compound & space group & theory & result \\
\hline
BiRhTeO6 & P-31c & DFT-r2SCAN & V$_{zz}$ at the Te nucleus 5.75 ×10²¹ V/m²; η$_{Q}$(Te) 0.00; V$_{zz}$ at the O nucleus -12.1 ×10²¹ V/m²; η$_{Q}$(O) 0.55; magnitude of e²qQ/h at the O site 7.46 MHz; highest nuclear quadrupole resonance frequency of oxygen 2.13 MHz \\
Cu$_{2}$SnSeS$_{2}$ & Cmc2$_{1}$, orthorhombic & GW (G₀W₀@HSE06) & quasiparticle renormalization factor Z at the VBM 0.72; QP weight at the CBM 0.77 \\